Mg5Te4S (I-4m2, no. 119) was studied in AMSET without the carriers' screening of phonons (r2SCAN's bands fitted to HSE06's, with spin-orbit coupling), where its electron mobility at 900 K (AMSET) equals 23 cm2/V·s, its maximum n-type power factor at 900 K (AMSET) equals 2.5 μW/(cm K²), its thermoelectric power from AMSET for 10¹⁹ electrons/cm³ at 900 K equals -261 uV/K, its peak n-type ZT at 900 K with an assumed lattice thermal conductivity equals 0.20, its electron mobility μe at 900 K along the second-highest-mobility axis (AMSET) equals 25 cm2/V·s and its Fröhlich scattering rate for electrons in the pristine material at 900 K equals 213.4 per ps. Within AMSET without the carriers' screening of phonons (r2SCAN's bands fitted to HSE06's, with spin-orbit coupling), barium polonide (Fm-3m, no. 225) is found to have an electron mobility at 900 K (AMSET) of 11 cm2/V·s, a maximum n-type power factor at 900 K (AMSET) of 12.4 μW/(cm K²), a thermoelectric power from AMSET for 10¹⁹ electrons/cm³ at 900 K of -433 uV/K, a peak n-type ZT at 900 K with an assumed lattice thermal conductivity of 0.68, an electron mobility μe at 900 K along the second-highest-mobility axis (AMSET) of 11 cm2/V·s and a Fröhlich scattering rate for electrons in the pristine material at 900 K of 405.1 per ps. Within AMSET without the carriers' screening of phonons (r2SCAN's bands fitted to HSE06's, with spin-orbit coupling), rock-salt InN (Fm-3m) is found to have an electron mobility at 900 K (AMSET) of 138 cm2/V·s, a maximum n-type power factor at 900 K (AMSET) of 4.6 μW/(cm K²), a thermoelectric power from AMSET for 10¹⁹ electrons/cm³ at 900 K of -158 uV/K, a peak n-type ZT at 900 K with an assumed lattice thermal conductivity of 0.30, an electron mobility μe at 900 K along the second-highest-mobility axis (AMSET) of 138 cm2/V·s and a Fröhlich scattering rate for electrons in the pristine material at 900 K of 101.8 per ps. Mg4ZnSe5 (R3m) was studied in AMSET without the carriers' screening of phonons (r2SCAN's bands fitted to HSE06's, with spin-orbit coupling), where its electron mobility at 900 K (AMSET) equals 34 cm2/V·s, its maximum n-type power factor at 900 K (AMSET) equals 2.9 μW/(cm K²), its thermoelectric power from AMSET for 10¹⁹ electrons/cm³ at 900 K equals -234 uV/K, its peak n-type ZT at 900 K with an assumed lattice thermal conductivity equals 0.22, its electron mobility μe at 900 K along the second-highest-mobility axis (AMSET) equals 41 cm2/V·s and its Fröhlich scattering rate for electrons in the pristine material at 900 K equals 210.6 per ps. Within AMSET without the carriers' screening of phonons (r2SCAN's bands fitted to HSE06's, with spin-orbit coupling), Rb2Sn2O3 (I213, no. 199) is found to have an electron mobility at 900 K (AMSET) of 6 cm2/V·s, a maximum n-type power factor at 900 K (AMSET) of 9.8 μW/(cm K²), a thermoelectric power from AMSET for 10¹⁹ electrons/cm³ at 900 K of -441 uV/K, a peak n-type ZT at 900 K with an assumed lattice thermal conductivity of 0.48, an electron mobility μe at 900 K along the second-highest-mobility axis (AMSET) of 6 cm2/V·s and a Fröhlich scattering rate for electrons in the pristine material at 900 K of 318.9 per ps. Mg6Se5S (C2/m, no. 12) was studied in AMSET without the carriers' screening of phonons (r2SCAN's bands fitted to HSE06's, with spin-orbit coupling), where its electron mobility at 900 K (AMSET) equals 16 cm2/V·s, its maximum n-type power factor at 900 K (AMSET) equals 10.0 μW/(cm K²), its thermoelectric power from AMSET for 10¹⁹ electrons/cm³ at 900 K equals -376 uV/K, its peak n-type ZT at 900 K with an assumed lattice thermal conductivity equals 0.56, its electron mobility μe at 900 K along the second-highest-mobility axis (AMSET) equals 16 cm2/V·s and its Fröhlich scattering rate for electrons in the pristine material at 900 K equals 346.0 per ps. Rb2WO4 (C2/m) was studied in AMSET without the carriers' screening of phonons (r2SCAN's bands fitted to HSE06's, with spin-orbit coupling), where its electron mobility at 900 K (AMSET) equals 3 cm2/V·s, its maximum n-type power factor at 900 K (AMSET) equals 1.3 μW/(cm K²), its thermoelectric power from AMSET for 10¹⁹ electrons/cm³ at 900 K equals -370 uV/K, its peak n-type ZT at 900 K with an assumed lattice thermal conductivity equals 0.11, its electron mobility μe at 900 K along the second-highest-mobility axis (AMSET) equals 3 cm2/V·s and its Fröhlich scattering rate for electrons in the pristine material at 900 K equals 1095.7 per ps. Within AMSET without the carriers' screening of phonons (r2SCAN's bands fitted to HSE06's, with spin-orbit coupling), pyrochlore indium germanate is found to have an electron mobility at 900 K (AMSET) of 18 cm2/V·s, a maximum n-type power factor at 900 K (AMSET) of 2.3 μW/(cm K²), a thermoelectric power from AMSET for 10¹⁹ electrons/cm³ at 900 K of -247 uV/K, a peak n-type ZT at 900 K with an assumed lattice thermal conductivity of 0.17, an electron mobility μe at 900 K along the second-highest-mobility axis (AMSET) of 18 cm2/V·s and a Fröhlich scattering rate for electrons in the pristine material at 900 K of 367.8 per ps. Sc4Al4O11 (P1, no. 1) was studied in AMSET without the carriers' screening of phonons (r2SCAN's bands fitted to HSE06's, with spin-orbit coupling), where its electron mobility at 900 K (AMSET) equals 0.0 cm2/V·s, its maximum n-type power factor at 900 K (AMSET) equals 1.4 μW/(cm K²), its thermoelectric power from AMSET for 10¹⁹ electrons/cm³ at 900 K equals -572 uV/K, its peak n-type ZT at 900 K with an assumed lattice thermal conductivity equals 0.12, its electron mobility μe at 900 K along the second-highest-mobility axis (AMSET) equals 0.0 cm2/V·s and its Fröhlich scattering rate for electrons in the pristine material at 900 K equals 765.8 per ps. Within AMSET without the carriers' screening of phonons (r2SCAN's bands fitted to HSE06's, with spin-orbit coupling), perovskite LaZrO2N is found to have an electron mobility at 900 K (AMSET) of 6 cm2/V·s, a maximum n-type power factor at 900 K (AMSET) of 6.0 μW/(cm K²), a thermoelectric power from AMSET for 10¹⁹ electrons/cm³ at 900 K of -373 uV/K, a peak n-type ZT at 900 K with an assumed lattice thermal conductivity of 0.30, an electron mobility μe at 900 K along the second-highest-mobility axis (AMSET) of 4 cm2/V·s and a Fröhlich scattering rate for electrons in the pristine material at 900 K of 453.9 per ps. corundum-type indium(III) sulfide was studied in AMSET without the carriers' screening of phonons (r2SCAN's bands fitted to HSE06's, with spin-orbit coupling), where its electron mobility at 900 K (AMSET) equals 89 cm2/V·s, its maximum n-type power factor at 900 K (AMSET) equals 4.2 μW/(cm K²), its thermoelectric power from AMSET for 10¹⁹ electrons/cm³ at 900 K equals -177 uV/K, its peak n-type ZT at 900 K with an assumed lattice thermal conductivity equals 0.29, its electron mobility μe at 900 K along the second-highest-mobility axis (AMSET) equals 89 cm2/V·s and its Fröhlich scattering rate for electrons in the pristine material at 900 K equals 144.1 per ps. La3GaTe6 (Cmc21, no. 36) was studied in AMSET without the carriers' screening of phonons (r2SCAN's bands fitted to HSE06's, with spin-orbit coupling), where its electron mobility at 900 K (AMSET) equals 6 cm2/V·s, its maximum n-type power factor at 900 K (AMSET) equals 6.7 μW/(cm K²), its thermoelectric power from AMSET for 10¹⁹ electrons/cm³ at 900 K equals -461 uV/K, its peak n-type ZT at 900 K with an assumed lattice thermal conductivity equals 0.52, its electron mobility μe at 900 K along the second-highest-mobility axis (AMSET) equals 7 cm2/V·s and its Fröhlich scattering rate for electrons in the pristine material at 900 K equals 305.4 per ps. Within AMSET without the carriers' screening of phonons (r2SCAN's bands fitted to HSE06's, with spin-orbit coupling), Cd5OS4 (I-4m2) is found to have an electron mobility at 900 K (AMSET) of 45 cm2/V·s, a maximum n-type power factor at 900 K (AMSET) of 3.4 μW/(cm K²), a thermoelectric power from AMSET for 10¹⁹ electrons/cm³ at 900 K of -221 uV/K, a peak n-type ZT at 900 K with an assumed lattice thermal conductivity of 0.26, an electron mobility μe at 900 K along the second-highest-mobility axis (AMSET) of 45 cm2/V·s and a Fröhlich scattering rate for electrons in the pristine material at 900 K of 176.1 per ps. CaCu2O4 (I41/a) was studied in AMSET without the carriers' screening of phonons (r2SCAN's bands fitted to HSE06's, with spin-orbit coupling), where its electron mobility at 900 K (AMSET) equals 3 cm2/V·s, its maximum n-type power factor at 900 K (AMSET) equals 7.6 μW/(cm K²), its thermoelectric power from AMSET for 10¹⁹ electrons/cm³ at 900 K equals -520 uV/K, its peak n-type ZT at 900 K with an assumed lattice thermal conductivity equals 0.56, its electron mobility μe at 900 K along the second-highest-mobility axis (AMSET) equals 4 cm2/V·s and its Fröhlich scattering rate for electrons in the pristine material at 900 K equals 198.9 per ps. Within AMSET without the carriers' screening of phonons (r2SCAN's bands fitted to HSE06's, with spin-orbit coupling), BaIn4Se7 (Pmn21, no. 31) is found to have an electron mobility at 900 K (AMSET) of 22 cm2/V·s, a maximum n-type power factor at 900 K (AMSET) of 2.8 μW/(cm K²), a thermoelectric power from AMSET for 10¹⁹ electrons/cm³ at 900 K of -247 uV/K, a peak n-type ZT at 900 K with an assumed lattice thermal conductivity of 0.20, an electron mobility μe at 900 K along the second-highest-mobility axis (AMSET) of 21 cm2/V·s and a Fröhlich scattering rate for electrons in the pristine material at 900 K of 302.8 per ps. CaBi2O4 (C2/m, no. 12) was studied in AMSET without the carriers' screening of phonons (r2SCAN's bands fitted to HSE06's, with spin-orbit coupling), where its electron mobility at 900 K (AMSET) equals 5 cm2/V·s, its maximum n-type power factor at 900 K (AMSET) equals 2.8 μW/(cm K²), its thermoelectric power from AMSET for 10¹⁹ electrons/cm³ at 900 K equals -368 uV/K, its peak n-type ZT at 900 K with an assumed lattice thermal conductivity equals 0.20, its electron mobility μe at 900 K along the second-highest-mobility axis (AMSET) equals 6 cm2/V·s and its Fröhlich scattering rate for electrons in the pristine material at 900 K equals 625.8 per ps. Rb2W2O7 (P21/c) was studied in AMSET without the carriers' screening of phonons (r2SCAN's bands fitted to HSE06's, with spin-orbit coupling), where its electron mobility at 900 K (AMSET) equals 1 cm2/V·s, its maximum n-type power factor at 900 K (AMSET) equals 2.7 μW/(cm K²), its thermoelectric power from AMSET for 10¹⁹ electrons/cm³ at 900 K equals -508 uV/K, its peak n-type ZT at 900 K with an assumed lattice thermal conductivity equals 0.20, its electron mobility μe at 900 K along the second-highest-mobility axis (AMSET) equals 1 cm2/V·s and its Fröhlich scattering rate for electrons in the pristine material at 900 K equals 1054.0 per ps. Within AMSET without the carriers' screening of phonons (r2SCAN's bands fitted to HSE06's, with spin-orbit coupling), Cd2SeS (R3m, no. 160) is found to have an electron mobility at 900 K (AMSET) of 67 cm2/V·s, a maximum n-type power factor at 900 K (AMSET) of 4.3 μW/(cm K²), a thermoelectric power from AMSET for 10¹⁹ electrons/cm³ at 900 K of -207 uV/K, a peak n-type ZT at 900 K with an assumed lattice thermal conductivity of 0.31, an electron mobility μe at 900 K along the second-highest-mobility axis (AMSET) of 68 cm2/V·s and a Fröhlich scattering rate for electrons in the pristine material at 900 K of 143.4 per ps. Within AMSET without the carriers' screening of phonons (r2SCAN's bands fitted to HSE06's, with spin-orbit coupling), lutetium tellurate (P42/mnm, no. 136) is found to have an electron mobility at 900 K (AMSET) of 3 cm2/V·s, a maximum n-type power factor at 900 K (AMSET) of 2.4 μW/(cm K²), a thermoelectric power from AMSET for 10¹⁹ electrons/cm³ at 900 K of -397 uV/K, a peak n-type ZT at 900 K with an assumed lattice thermal conductivity of 0.17, an electron mobility μe at 900 K along the second-highest-mobility axis (AMSET) of 3 cm2/V·s and a Fröhlich scattering rate for electrons in the pristine material at 900 K of 596.9 per ps. BiIn2GaS6 (P21/m, no. 11) was studied in AMSET without the carriers' screening of phonons (r2SCAN's bands fitted to HSE06's, with spin-orbit coupling), where its electron mobility at 900 K (AMSET) equals 3 cm2/V·s, its maximum n-type power factor at 900 K (AMSET) equals 3.0 μW/(cm K²), its thermoelectric power from AMSET for 10¹⁹ electrons/cm³ at 900 K equals -432 uV/K, its peak n-type ZT at 900 K with an assumed lattice thermal conductivity equals 0.25, its electron mobility μe at 900 K along the second-highest-mobility axis (AMSET) equals 1 cm2/V·s and its Fröhlich scattering rate for electrons in the pristine material at 900 K equals 429.8 per ps. sodium orthoantimonate (P2/c, no. 13) was studied in AMSET without the carriers' screening of phonons (r2SCAN's bands fitted to HSE06's, with spin-orbit coupling), where its electron mobility at 900 K (AMSET) equals 6 cm2/V·s, its maximum n-type power factor at 900 K (AMSET) equals 1.6 μW/(cm K²), its thermoelectric power from AMSET for 10¹⁹ electrons/cm³ at 900 K equals -316 uV/K, its peak n-type ZT at 900 K with an assumed lattice thermal conductivity equals 0.13, its electron mobility μe at 900 K along the second-highest-mobility axis (AMSET) equals 5 cm2/V·s and its Fröhlich scattering rate for electrons in the pristine material at 900 K equals 718.4 per ps. CdGeO3 (C2/c) was studied in AMSET without the carriers' screening of phonons (r2SCAN's bands fitted to HSE06's, with spin-orbit coupling), where its electron mobility at 900 K (AMSET) equals 13 cm2/V·s, its maximum n-type power factor at 900 K (AMSET) equals 2.5 μW/(cm K²), its thermoelectric power from AMSET for 10¹⁹ electrons/cm³ at 900 K equals -280 uV/K, its peak n-type ZT at 900 K with an assumed lattice thermal conductivity equals 0.19, its electron mobility μe at 900 K along the second-highest-mobility axis (AMSET) equals 13 cm2/V·s and its Fröhlich scattering rate for electrons in the pristine material at 900 K equals 419.8 per ps. Within AMSET without the carriers' screening of phonons (r2SCAN's bands fitted to HSE06's, with spin-orbit coupling), ZnTeO4 (P2/c) is found to have an electron mobility at 900 K (AMSET) of 15 cm2/V·s, a maximum n-type power factor at 900 K (AMSET) of 2.5 μW/(cm K²), a thermoelectric power from AMSET for 10¹⁹ electrons/cm³ at 900 K of -272 uV/K, a peak n-type ZT at 900 K with an assumed lattice thermal conductivity of 0.19, an electron mobility μe at 900 K along the second-highest-mobility axis (AMSET) of 15 cm2/V·s and a Fröhlich scattering rate for electrons in the pristine material at 900 K of 371.7 per ps. Within AMSET without the carriers' screening of phonons (r2SCAN's bands fitted to HSE06's, with spin-orbit coupling), Bi3Mo2SbO12 (P1, no. 1) is found to have an electron mobility at 900 K (AMSET) of 1 cm2/V·s, a maximum n-type power factor at 900 K (AMSET) of 1.6 μW/(cm K²), a thermoelectric power from AMSET for 10¹⁹ electrons/cm³ at 900 K of -508 uV/K, a peak n-type ZT at 900 K with an assumed lattice thermal conductivity of 0.13, an electron mobility μe at 900 K along the second-highest-mobility axis (AMSET) of 1 cm2/V·s and a Fröhlich scattering rate for electrons in the pristine material at 900 K of 1181.6 per ps. Within AMSET without the carriers' screening of phonons (r2SCAN's bands fitted to HSE06's, with spin-orbit coupling), ScNbO2(SeO3)2 (P21/c, no. 14) is found to have an electron mobility at 900 K (AMSET) of 0.0 cm2/V·s, a maximum n-type power factor at 900 K (AMSET) of 0.1 μW/(cm K²), a thermoelectric power from AMSET for 10¹⁹ electrons/cm³ at 900 K of -563 uV/K, a peak n-type ZT at 900 K with an assumed lattice thermal conductivity of 0.01, an electron mobility μe at 900 K along the second-highest-mobility axis (AMSET) of 0.0 cm2/V·s and a Fröhlich scattering rate for electrons in the pristine material at 900 K of 1130.3 per ps. Within AMSET without the carriers' screening of phonons (r2SCAN's bands fitted to HSE06's, with spin-orbit coupling), chalcopyrite MgSiAs2 (I-42d) is found to have an electron mobility at 900 K (AMSET) of 68 cm2/V·s, a maximum n-type power factor at 900 K (AMSET) of 27.6 μW/(cm K²), a thermoelectric power from AMSET for 10¹⁹ electrons/cm³ at 900 K of -321 uV/K, a peak n-type ZT at 900 K with an assumed lattice thermal conductivity of 0.81, an electron mobility μe at 900 K along the second-highest-mobility axis (AMSET) of 68 cm2/V·s and a Fröhlich scattering rate for electrons in the pristine material at 900 K of 64.0 per ps. Within AMSET without the carriers' screening of phonons (r2SCAN's bands fitted to HSE06's, with spin-orbit coupling), lead metastannate (R-3, no. 148) is found to have an electron mobility at 900 K (AMSET) of 2 cm2/V·s, a maximum n-type power factor at 900 K (AMSET) of 7.0 μW/(cm K²), a thermoelectric power from AMSET for 10¹⁹ electrons/cm³ at 900 K of -570 uV/K, a peak n-type ZT at 900 K with an assumed lattice thermal conductivity of 0.53, an electron mobility μe at 900 K along the second-highest-mobility axis (AMSET) of 2 cm2/V·s and a Fröhlich scattering rate for electrons in the pristine material at 900 K of 668.4 per ps. Within AMSET without the carriers' screening of phonons (r2SCAN's bands fitted to HSE06's, with spin-orbit coupling), Cu2Cd3(PO4)4 (P1, no. 1) is found to have an electron mobility at 900 K (AMSET) of 0.0 cm2/V·s, a maximum n-type power factor at 900 K (AMSET) of 0.2 μW/(cm K²), a thermoelectric power from AMSET for 10¹⁹ electrons/cm³ at 900 K of -573 uV/K, a peak n-type ZT at 900 K with an assumed lattice thermal conductivity of 0.02, an electron mobility μe at 900 K along the second-highest-mobility axis (AMSET) of 0.0 cm2/V·s and a Fröhlich scattering rate for electrons in the pristine material at 900 K of 1643.3 per ps. Within AMSET without the carriers' screening of phonons (r2SCAN's bands fitted to HSE06's, with spin-orbit coupling), CdBe4Te5 (I-4, no. 82) (temperature: 900, bands: hse06, carriers: electrons, doping: 19) is found to have an electron mobility at 900 K (AMSET) of 28 cm2/V·s, an electron mobility μe at 900 K along the second-highest-mobility axis (AMSET) of 26 cm2/V·s, a fraction of electron scattering due to polar phonons in the pure crystal at 900 K of 87 %, a Fröhlich scattering rate for electrons in the pristine material at 900 K of 105.2 per ps, an electron mobility at n = 10¹⁹ cm⁻³ and 900 K (AMSET) of 22 cm2/V·s and an n-type electrical conductivity from AMSET at a carrier density of 10¹⁹ cm⁻³ and T = 900 K of 36 S/cm.